Computed values

1. LiMgCu12Al2 in Imm2, #44, -1.6% isotropic strain within the (010) plane: r2SCAN longest Li–X distance (X = first-shell neighbor) 2.580 angstrom, perpendicular strain ε_⊥ along the (010) normal 0.825 %
2. Li4Ba2SrCaP4 in C2/m, #12, uniaxial strain ε = -1.5% along [100]: HSE06 longest Li–X distance (X = first-shell neighbor) 2.620 angstrom, average Poisson strain 0.343 %